First-principles data

free-standing (201) slab of antipolar orthorhombic (Pbca) HfO₂ with 8 cation layers, indexed on a 10.0 × 5.2 × 5.0 Å cell, with 6 H2O taken up on each face per 74 Å² cell by r²SCAN+rVV10 (remark: not checked against measurements) → formation energy relative to monoclinic P21/c bulk and gas-phase H₂O at 0 K 9.1 meV per cation, bulk energy of the parent phase with respect to monoclinic P21/c bulk 24.0 meV per cation